Simulation summary

| Compound | System | Functional | Remark | Apparent barrier (transition state vs. separated reactants) [eV] | Energy barrier with respect to the adsorbed state [eV] |
|---|---|---|---|---|---|
| amorphous SiO₂ with 4.1 OH/nm² | reaction O-[C4H12NSi]* + Mo(NtBu)2(NMe2)2 → O-Mo(NtBu)2(NMe2)* + [C4H12NSi]NMe2 (Mo(NtBu)2(NMe2)2 = bis(tert-butylimido)bis(dimethylamido)molybdenum) at a full inhibitor layer of bis(dimethylamino)dimethylsilane (bound by SiMe2(NMe2)2 + H* → SiC4H12N* + C2H7N; 2.1 per nm²), 1.45 nm² surface unit cell | HSE06-D3(BJ)//r²SCAN+rVV10 | not checked against measurements; from a constrained structure, not a true saddle; one patch of a glass that a learned potential made; the slab has a lower form | 1.39 | 2.26 |